Computed values

GaPtV (space group F-43m, no. 216); LDA; compression modulus: 187 GPa
SbAsSSe2 (space group C2/m, no. 12); rVV10; compression modulus: 40 GPa
TiNbCAs (space group P-6m2); PET-OMat-S (machine-learned potential); compression modulus: 181 GPa
GaPtSc (space group P63/mmc, no. 194); MACE-MPA-0 (machine-learned potential); compression modulus: 111 GPa
NbTi5N6 (space group P-3m1, no. 164); PBEsol; compression modulus: 306 GPa
NiRu5 (space group P-6m2, no. 187); PBEsol; compression modulus: 321 GPa
BaPdF6 (space group Fm-3m); PBEsol; compression modulus: 45 GPa
Al3AgP2Te2 (space group P-4m2, no. 115); PBEsol; compression modulus: 66 GPa
Al2GaCuLa (space group Imm2, no. 44); MACE-MPA-0 (machine-learned potential); compression modulus: 76 GPa
Sr3PN (space group Cm, no. 8); PET-OMat-S (machine-learned potential); compression modulus: 32 GPa
AuPdNb6 (space group Pm-3, no. 200); r2SCAN; compression modulus: 196 GPa
Al3In4Sb3As4 (space group R3m, no. 160); PET-OMat-S (machine-learned potential); compression modulus: 47 GPa
Fe2GaGe (space group Fm-3m); HSE06; compression modulus: 221 GPa
GaMg2AgO4 (space group I-42m, no. 121); PBEsol; compression modulus: 119 GPa
PdNiCo2Zr2 (space group C2/m, no. 12); PBEsol; compression modulus: 195 GPa
PuCs2Br6 (space group P-3m1, no. 164); PET-OMat-S (machine-learned potential); compression modulus: 7 GPa